Simulation summary

Task: estimate the one-shot HSE06 on r2SCAN+rVV10 orbitals and geometries result for a free-standing (100) slab of antipolar orthorhombic (Pbca) Hf<sub>0.5</sub>Zr<sub>0.5</sub>O<sub>2</sub> with 4 cation layers (hkl relative to a 10.0 Å × 5.2 Å × 5.1 Å cell, alternating Hf and Zr cation planes, unpassivated) (remark: this method missed its lab check; the k-mesh can miss a band edge).
Answer: ionisation potential from the bulk valence band maximum averaged over the two faces 8.59 eV

Task: estimate the LC-ωPBE-D3(BJ)/SMD//B3LYP-D4 result for the reaction of Si(OH)<sub>3</sub>-OH with the H<sub>2</sub>F<sub>3</sub>⁻ ion in water that breaks the Si-O bond (plus 3 explicit H2O, etchant conc. 1 M, proceeding associatively) (remark: this method missed its lab check).
Answer: G<sub>rel</sub> of the reactant complex (RC) at 25 °C, with the infinitely separated reactants set to zero 18.8 kJ/mol, ΔG‡(TS1) vs. separated reactants (Si–F formation + H transfer, 25 °C) 54.7 kJ/mol, free energy ΔG of the reaction intermediate referenced to infinitely separated reactants (adduct, 25 °C) 24.7 kJ/mol, Gibbs energy of the Si–O cleavage transition state (TS2) at 25 °C measured from the reactants at infinite separation 32.0 kJ/mol and product-complex free energy at 25 °C, referenced to the free reactants -3.3 kJ/mol

Task: estimate the PBEsol ΔSCF on r2SCAN+rVV10 geometries result for a surface Co atom (bonded to 7 Si, and to C of the adsorbate; 0.3 Å below the adsorbate-free surface's top heavy atom) beside intact adsorbed W(CO)6 on bare CoSi2(111), ending in a Si-Co-Si trilayer (coverage 0.91 per nm²) (remark: its lab check passed, but had no case like this; partly dissociated, with a bond stretched by over 18%; its calibration, in a metal, may not carry over; at best metastable, as a reacted form is lower).
Answer: E<sub>B</sub>(Co 2p3/2) (E<sub>F</sub> = 0, calibrated to one experimental line) 779.09 eV

Task: estimate the transition-state theory on ωB97M-V//PBE0-D3(BJ) result for the gas-phase reaction AlH2(NiPr2) → AlH2(NHiPr) + propene (remark: not checked against measurements).
Answer: log10(k∞/s⁻¹) at 200 °C -18.9, log10(k∞/s⁻¹) at 300 °C -13.2 and log10(k∞/s⁻¹) at 400 °C -9.2

Q: What does HSE06 (relaxed in HSE06) give for one added water molecule (whole or as two hydroxyls) in amorphous In-Zn oxide (In:Zn = 1:3) (mean over sites beside voids, Fermi level at the conduction band minimum, against water vapour) (remark: a learned potential made the glass; not checked against measurements, and a related check on crystals missed; without dispersion)?
A: The formation energy (charge 0, as two hydroxyls) is -0.76 eV.

Q: What does ωB97M-V//r2SCAN+rVV10 give for the reaction La* + 3 F* + 3 CH4(g) → La vacancy + La(CH3)3(g) + 3 HF(g) at a top La atom (originally bonded to 9 F) on LaF<sub>3</sub> (0001) surface (surface unit cell of 1.33 nm²) (remark: r2SCAN+rVV10 missed its lab check on which materials etch)?
A: The energy change of the overall reaction per etched atom is 15.01 eV.

Task: estimate the DLPNO-CCSD(T)/CBS//B3LYP-D4 plus ωB97M-V/SMD solvation with no outer waters and a literature proton hydration energy result for aqueous H⁺ dissociation ([ZnF<sub>2</sub>(H<sub>2</sub>O)<sub>4</sub>] = [ZnF<sub>2</sub>(OH)(H<sub>2</sub>O)]⁻ + 2 H<sub>2</sub>O + H⁺) (remark: the same calculation in ωB97M-V/SMD missed its lab check; the method's mean absolute error on like measurements is 4.4 log units).
Answer: −log K<sub>a</sub> at 25 °C 6.0

Q: What does DD-r2SCAN give for an Os<sub>Si</sub> center in beta-silicon nitride (total magnetization (μB): 1 for q = -1, 0 for q = -2, metastable minimum for q = -1) (remark: one charge is never the lowest (negative U); the spin is unsure; from an extrapolated curve; such barriers missed their lab check, and real ones can be far lower)?
A: The classical activation energy for hole capture at charge -2, from the CC diagram is 1.22 eV.

Task: estimate the RPBE on r2SCAN geometries result for dissolved Cu in TiN (Fm-3m) (rich limits set by the pure elements or spontaneous vacancies, ignoring other compounds) (remark: the same calculation in r2SCAN missed its lab check).
Answer: activation energy for Ti-vacancy-mediated diffusion at equilibrium under Ti-rich conditions, referenced to the most stable site 4.41 eV, equilibrium activation energy Q for diffusion via N vacancies in the Ti-rich limit, measured from its lowest-energy site 2.54 eV, equilibrium activation energy Q for diffusion via Ti vacancies in the N-rich limit, measured from its lowest-energy site 2.65 eV and activation energy for N-vacancy-mediated diffusion at equilibrium under N-rich conditions, referenced to the most stable site 7.83 eV

Task: estimate the ωB97M-V//ωB97X-D3(BJ) result for the gas-phase ion-pair formation e⁻ + RhCp(PMe3) → RhCp⁻ + PMe3⁺ + e⁻ (remark: not checked against measurements; a ground state's spin is unsure).
Answer: thermodynamic energy threshold E<sub>thr</sub> at 0 K 9.11 eV

Q: What does harmonic transition-state theory on optB88-vdW//rev-vdW-DF2 give for the reaction MoCp(NO)* → Mo(NO)* + (Cp)* on Mo(321) (remark: the same calculation in rev-vdW-DF2 missed its lab check on barriers; a ligand is bound by another atom than usual; DFT didn't follow the whole path)?
A: The common logarithm of the rate constant of the back reaction in s⁻¹ per site, at 300 °C and unit coverages is 2.6.

Task: estimate the harmonic transition-state theory on r2SCAN+rVV10//rev-vdW-DF2 result for the reaction COOH* → CO* + OH* on Si-terminated MnP-type RhSi(011) (axes b < a < c) (remark: the same calculation in rev-vdW-DF2 missed its lab check on barriers; the saddle is mainly another motion than the bond's breaking).
Answer: lg(k<sub>fwd</sub>/s⁻¹) at 200 °C 3.2, lg(k<sub>fwd</sub>/s⁻¹) at 300 °C 5.0, lg(k<sub>fwd</sub>/s⁻¹) at 400 °C 6.2 and common logarithm of the rate constant of the back reaction in s⁻¹ per site, at 300 °C and unit coverages -4.2

Task: estimate the PBEsol ΔSCF on r2SCAN+rVV10 geometries result for a Hf atom (bonded to 4 F, and to Ru of the surface) of intact adsorbed HfF4 on uncovered (0001) face of ruthenium (surface coverage 0.99 nm⁻²) (remark: not checked against measurements; less sure for a transition metal in a compound).
Answer: ΔBE(Hf 4f7/2) vs. Hf bonded to 4 F in gas-phase HfF<sub>4</sub>, after adding the work function Φ of the adsorbate-free surface -4.11 eV

Task: estimate the r2SCAN result for an O atom (bonded to 1 In, 1 Ga and 2 Zn; 3.77 Å from the defect) at an O vacancy holding one H (charge -1; as H on metal; the missing O was bonded to 2 In and 2 Ga; nearest metals Ga at 1.8 Å, Ga at 2.3 Å, In at 2.5 Å, Zn at 3.4 Å and In at 3.5 Å) in melt-quenched amorphous InGaZnO<sub>4</sub> (quench rate 270 K/ps) (remark: not checked against measurements; a learned potential made the glass; the structure isn't a minimum in HSE06; it may ionize in a larger cell; metals trap two of the electrons, and in HSE06 such forms are almost never as stable as charge +1; includes a lasting rearrangement of the glass; without the cell's charged background, about 0.2 eV higher per unit of positive charge; with the core hole its sign may differ).
Answer: initial-state ΔBE(O 1s) vs. the O mean in the defect-free film 0.31 eV and initial-state O 1s core-level shift (CLS) from the same atom's binding energy in the pristine structure -0.07 eV

Q: What does r2SCAN-D4//ωB97X-D3(BJ) give for gaseous SiMe3F (name: fluorotrimethylsilane) (remark: not checked against measurements)?
A: The ionisation energy (vertical) is 10.39 eV and the adiabatic ionization energy is 9.56 eV.

Task: estimate the r2SCAN result for a Ni<sub>i</sub> center in 3C-silicon carbide (remark: a lower state may be missing).
Answer: number of unpaired electrons in the +2 charge state 2, number of unpaired electrons in the +1 charge state 1, number of unpaired electrons in the 0 charge state 0.0, on-site magnetic moment of Ni in the +2 charge state, integrated over the PAW sphere 0.76 Bohr magnetons and on-site magnetic moment of Ni in the +1 charge state, integrated over the PAW sphere 0.39 Bohr magnetons

Task: estimate the r2SCAN+rVV10 result for tetragonal (P42/nmc) Hf0.5Zr0.5O2 with Sc on 3.12% of the cation sites and P on 3.12% of the cation sites (stress-free, one quasi-random Hf15Zr15ScPO64 cell).
Answer: effective coordination number (ECN) of P 4.0, mean bond length at P sites 1.565 Å, effective coordination number (ECN) of O 3.2 and mean bond length at O sites 2.103 Å

Task: estimate the RPBE//r2SCAN+rVV10 result for the etch step (*Si)2(*SiH)SiH + HBr(g) → (*Si)2SiHBr + *SiH2 (HBr breaking the Si-Si dimer bond) on dimer-reconstructed Si(100)-(2×1) surface with each dimer atom capped by one H (surface unit cell of 1.18 nm²) (remark: not checked against measurements).
Answer: adsorption energy of the unreacted molecule (negative = exothermic) 0.08 eV and reaction energy relative to the separated reactants -0.43 eV

Task: estimate the ωB97M-V/SMD//B3LYP-D4 result for the aqueous oxidation of the Si-H bond of Si-H at a corner of a ten-atom cage cut from silicon and capped with H, as on a (111) face (a cluster model of silicon) by HO2⁻ (multistep oxidation in 1 M etchant with 3 extra explicit solvent waters) (remark: this method missed its lab check; probably too high, as this functional overestimates saddles with a long O-O bond).
Answer: Gibbs free energy barrier at 25 °C (largest rise from the reactants or any preceding minimum) 86.9 kJ/mol, base-10 logarithm of the per-bond Eyring rate in s⁻¹ at 25 °C and an etchant concentration of 1 mol L⁻¹ -2.4 and log k<sub>2</sub> (Eyring, per bond, k<sub>2</sub> in M⁻¹ s⁻¹, 25 °C, infinite dilution) -2.4

Task: estimate the r2SCAN+rVV10 result for wurtzite ZnO doped with 4.17% Mg on the cation sites (zero stress, one Zn<sub>46</sub>Mg<sub>2</sub>O<sub>48</sub> SQS supercell, best unconstrained minimum-energy path found for switching 48 f.u.) (remark: not checked against measurements).
Answer: switching barrier E<sub>b</sub> 64.0 meV per formula unit

Task: estimate the LAK on r2SCAN geometries result for an O atom (bonded to 1 In and 2 Zn; 3.43 Å from the defect) at an O vacancy (charge +2; the missing O was bonded to 2 Ga and 1 Zn; nearest metals Ga at 2.1 Å, Zn at 2.4 Å, Zn at 3.1 Å, Ga at 3.2 Å and Zn at 3.5 Å) in amorphous oxide with a metal composition of In:Ga:Zn = 1:1:2 (remark: such values missed their lab check; a learned potential made the glass).
Answer: NQCC C_Q for ¹⁷O 3.77 MHz

Q: What does ωB97M-V/SMD//B3LYP-D4 with no outer waters give for the aqueous species Ta(C<sub>2</sub>O<sub>4</sub>)(OH)<sub>4</sub>⁻ (distorted octahedral, singlet, ligand bound by 2 carboxyl O; ligand, in any protonation state: oxalate)?
A: The energy of the highest occupied molecular orbital is -10.064 eV, the ε<sub>LUMO</sub> (orbital may be diffuse) is 0.739 eV, the continuum solvation free energy ΔG<sub>solv</sub> is -276.5 kJ/mol and the μ (center-of-mass origin) is 9.68 D.

Task: estimate the r2SCAN+rVV10 result for a lone Mo adatom on the Al-alloyed Cu(111) surface, with Al in 25% of top-layer sites (remark: this method missed its lab check on metal adatoms; the added element's arrangement is assumed).
Answer: adatom adsorption energy, E<sub>ads</sub> = E(slab+atom) − E(slab) − E(atom) -2.625 eV

Q: What does HSE06 on r2SCAN geometries give for an O atom (bonded to 2 In and 1 Zn at 1.89 to 2.12 Å) in amorphous oxide with a metal composition of In:Ga:Zn = 2:1:3 (sample 1, generated by quenching, no defect introduced) (remark: such values missed their lab check; a learned potential made the glass)?
A: The NQCC C_Q for ¹⁷O is 4.10 MHz.